Simulation summary

compound  system  theory  remark  bond length F-Hf [Å]  hydrogen-bond length from H to its acceptor (accepted from O) [Å]
amorphous HfO2 with 6.7 F atoms/nm²  surface F atom (bonded to Hf; accepting an H bond from O; 1.6 Å below the adsorbate-free surface's top heavy atom) beside intact adsorbed H2O, at a coverage of 0.84/nm²  r2SCAN+rVV10  one small patch, and a learned potential made the glass; the surface is metastable, as it has a lower form; a bond of the surface opens  1.99  1.61